Simulation summary

InSb3Se6 (P2_1/m) was studied in r²SCAN+rVV10, where its nearest neighbours (Sb–Se) equals 2.59 Å and its nearest neighbours (In–Se) equals 2.70 Å.
Within r²SCAN+rVV10, cubic potassium hexabromotellurate(IV) is found to have a nearest neighbours (Te–Br) of 2.70 Å and a nearest neighbours (K–Br) of 3.76 Å.
C4H12B10O4 (P-1) was studied in r²SCAN+rVV10, where its nearest neighbours (H–O) equals 1.01 Å, its nearest neighbours (H–B) equals 1.18 Å, its nearest neighbours (C–O) equals 1.22 Å and its nearest neighbours (C–C) equals 1.51 Å.
Within r2SCAN, Gd2CuZnAs2O2 (P-4m2) is found to have a nearest neighbours (Gd–O) of 2.27 Å, a nearest neighbours (Cu–As) of 2.50 Å and a nearest neighbours (Zn–As) of 2.50 Å.
Within r2SCAN, TaNbCAs (P-6m2) is found to have a nearest neighbours (Ta–C) of 2.21 Å, a nearest neighbours (Nb–C) of 2.24 Å, a nearest neighbours (Nb–As) of 2.67 Å and a nearest neighbours (Ta–As) of 2.67 Å.
Y5Ag2 (C2/c) was studied in r2SCAN, where its nearest neighbours (Y–Ag) equals 2.88 Å.
Fr2KEuF6 (Fm-3m) was studied in r2SCAN, where its nearest neighbours (Eu–F) equals 2.22 Å, its nearest neighbours (K–F) equals 2.57 Å and its nearest neighbours (Fr–F) equals 3.40 Å.
DyNi9In2 (P4/mbm) was studied in r2SCAN, where its nearest neighbours (Ni–Ni) equals 2.36 Å, its nearest neighbours (Ni–In) equals 2.59 Å and its nearest neighbours (Dy–Ni) equals 2.99 Å.
Ba2IrAgZn6 (Fm-3m) was studied in r2SCAN, where its nearest neighbours (Ir–Zn) equals 2.42 Å, its nearest neighbours (Ag–Zn) equals 2.50 Å and its nearest neighbours (Ba–Zn) equals 3.48 Å.
Ca2MgIr4Sn3 (P-4m2) was studied in r2SCAN, where its nearest neighbours (Ir–Sn) equals 2.60 Å, its nearest neighbours (Mg–Ir) equals 2.66 Å and its nearest neighbours (Ca–Ir) equals 3.30 Å.
La4Ru2Sn (Cc) was studied in r2SCAN, where its nearest neighbours (La–Ru) equals 2.53 Å and its nearest neighbours (Ru–Sn) equals 2.85 Å.
BaAl2Br8 (P2/c) was studied in r²SCAN+rVV10, where its nearest neighbours (Al–Br) equals 2.31 Å and its nearest neighbours (Ba–Br) equals 3.30 Å.